Calculated properties

amorphous InGaZnO4 with a low mass density of 5.53 g cm⁻³, O atom (bonded to 2 In and 1 Ga at 1.83 to 2.11 Å), sample 2, generated by quenching, no defect introduced
functional: HSE06 on r2SCAN geometries
remark: such values missed their lab check; a learned potential made the glass
quadrupole coupling C_Q of ¹⁷O: 5.75 MHz